Computed values

When an H atom (of a hydroxyl; nearest O at 0.966 and 2.33 Å; its O has Zn at 2.02 Å (which has 4 O), Zn at 2.16 Å (5 O), In at 2.31 Å (3 O)) at interstitial H (charge -1; as a hydroxyl; nearest metals Zn at 2.6 Å, Zn at 2.6 Å, In at 2.7 Å, Ga at 2.8 Å and Ga at 3.1 Å) in amorphous InGaZnO4 of low density (4.75 g/cm³) is calculated with LAK on r2SCAN geometries (remark: such values missed their lab check, which had only other elements; a learned potential made the glass; metals trap two of the electrons, and in HSE06 such forms are almost never as stable as charge +1), the quadrupole coupling C_Q of ²H is 0.303 MHz and the field-gradient asymmetry η is 0.04.